DFT results

AgIn₇Rb₂ (P4mm, no. 99)
functional: r2SCAN
modulus of elasticity in shear: 14 GPa
Young's modulus: 37 GPa

HfO₈W₂ (C2/c, no. 15), (201̄)-oriented surface
functional: r2SCAN
remark: perhaps lowered by a distortion
surface energy σ: 0.81 J m⁻²

CaFeLaMoO₆ (Pc, no. 7)
functional: r2SCANh
largest atomic magnetic moment: 3.88 μB
saturation magnetization: 0.29 T
energetic preference for ferromagnetism over the lowest-lying alternative ordering: 56 meV per magnetic atom

rock-salt PbSe (Fm3̄m, no. 225)
functional: G0W0 from r2SCAN (with r2SCAN's spin-orbit coupling added)
calculated G0W0+SOC direct band gap: 0.32 eV
calculated difference between the direct and fundamental band gaps (G0W0+SOC): 0.00 eV